Formula, Symmetry, System, Method, Workfunction [eV]
ZrTaSi, I4/mmm, (001) surface, r2SCAN, 3.0
platinum tin silicide (Pt₇SnSi₂), No. 139, (105) surface plane, r2SCAN, 5.0
intermetallic Zr₃Co (011̄1), No. 164, -, r2SCAN, 3.6
copper silicide (Cu₃Si), No. 194, (213̄0) surface plane, r2SCAN, 4.6
hafnium titanium carbide (Hf₂Ti₃C₄), No. 12, (101) surface plane, r2SCAN, 3.8
intermetallic Zr₃ZnGa₃ (113), No. 12, -, r2SCAN, 4.4
iron aluminum boride (Fe₆Al₂B), No. 189, (101̄0) surface plane, r2SCAN, 4.6
intermetallic Ba₃Mg₂Bi₄ (401), No. 12, -, r2SCAN+rVV10, 3.8
intermetallic Ir₂Ga₅ (111̄), No. 15, -, r2SCAN, 4.3
Sc2PdCu, P4/mmm, (110) surface, r2SCAN, 3.6
tin arsenide (Sn₄As₃), No. 166, (101̄7) surface plane, r2SCAN, 4.2
HfTaN2, P4/mmm, (110) surface, r2SCAN+rVV10, 2.6